First-principles data

DFT (PBEsol) predicts that monoclinic Ta₅Ti (P2₁/m) has a mean density of states in a window of roughly ±0.4 eV centred on E_F of 1.426 states/eV per atom.
AM05 gives orthorhombic Ni₅Ge (Cmme) a calculated electronic band gap of 0.00 eV.
MACE-MPA-0 (machine-learned potential) predicts that NiNbO4 (C2/m) has a modulus of rigidity (Hill average) of 38.01 GPa, a modulus of elasticity (Hill average) of 104.7 GPa, an isotropic Poisson ratio (VRH) of 0.377, an isotropic aggregate V_P of 6.383 km s⁻¹, a shear sound speed (polycrystalline) of 2.839 km s⁻¹ and a θ_D^el of 409.3 K.
r2SCAN meta-GGA gives a neutral In vacancy (site 2 of 3) in CsIn5S8 (C2/m) (28-atom cell) a calculated largest gap near E_F of 0.792 eV and a calculated ε(lowest unoccupied) − ε(highest occupied) of 0.267 eV.
PET-OMAD-S (machine-learned potential) gives CsCl-type CsH(110) (Pm3̄m) (film 10.5 angstroms in thickness) a surface formation energy of 0.17 J/m².
HSE06 hybrid DFT gives orthorhombic CuFrO₂(100) (Cmcm) (film 8.2 angstroms in thickness) a surface formation energy of 0.18 J/m².
rev-vdW-DF2 gives In substituting for Sn (9-fold site) in Y3NiSn5 (P31m) (1 in 15) a mean density of states in a window of roughly ±0.4 eV centred on E_F of 0.605 states/eV per atom.
B3PW91 predicts that orthorhombic InAl₃O₄ (Amm2) has a calculated electronic band gap of 3.54 eV.
HSE06 hybrid DFT predicts that P_O in tetragonal Lu₂BaO₄ (I4₁/amd) (site fraction 1/16) (remark: doubtful: two programs disagree under PBEsol) has a largest local spin magnetic moment μ_spin of 0.592 Bohr magnetons.
r2SCAN meta-GGA predicts that tetragonal MnCr₂V(100) (I4/mmm) (film 4.0 angstroms in thickness) has a mean density of states in a window of roughly ±0.2 eV centred on E_F of 1.122 states/eV per atom.
HLE16 gives tetragonal Mg₈S₆TeSe (I4̄2m) a k at 193 nm of 1.084, a direction-averaged n(0) of 1.863 and a Δn (n_e − n_o) of -0.004.
r2SCAN+D3(BJ) predicts that a sheet of Sn5S6Se4 (C2/m) (2 layers) has a CBM depth below vacuum of 5.21 eV.